DFT results

crystal, space group, system, functional, vacancy-induced change in total magnetic moment [μ_B]
Ba2CuO3, Immm, neutral O vacancy, r2SCAN+rVV10, 0.00
monoclinic Mn2Si2O5(TeO3), "Cm, #8", neutral O vacancy, r2SCAN+U, 0.00
MgScAlSe4, Imma, neutral Se vacancy, r2SCAN meta-GGA, 0.00
monoclinic Ba2CaAs2, "P21/c, #14", neutral Ca vacancy, r2SCAN+rVV10, 0.00